Calculated properties

## ordered Sn0.5Si0.5O2 (C2), +3% equibiaxial strain in (100), other strain components zero
vdW-DF-cx results
effective mass of electrons: 0.66 mₑ

## Ag4I5Na (C2/m)
GFN1-xTB (tight binding) results
softest optical mode frequency at q = 0 (negative if unstable): 35.48 cm⁻¹

## WTeO6 (P4/mmm)
MACE-MPA-0 (machine-learned potential) results
remark: without LO-TO splitting
highest optical phonon frequency at Γ: 798 cm⁻¹

## MoSSe, freestanding sheet, isotropic in-plane strain of +0.5%
GFN1-xTB (tight binding) results
softest optical mode frequency at q = 0 (negative if unstable): 173.7 cm⁻¹

## C5NbTa2W2 (C2/m), +1.5% uniaxial strain parallel to [001]
r²SCAN results
near-Fermi-level density of states (DOS, window half-width ≈ 0.2 eV): 0.395 states/eV per atom
total energy per atom referenced to zero strain: 3.141 meV per atom
uniaxial stress (tension positive): 6.270 GPa

## ordered CuIn0.5Al0.5O2 (C2/m), -0.8% uniaxial strain parallel to [010]
PBEsol results
calculated VBM–CBM gap: 0.99 eV

## Ga2InP3 (P3m1), biaxially strained by +1.5% in the (0001) plane
PBEsol results
strain perpendicular to the (0001) plane: -0.741 %

## ordered Cd0.5Zn0.5WO4 (P2)
HSE06@PBE results
calculated VBM–CBM gap: 4.70 eV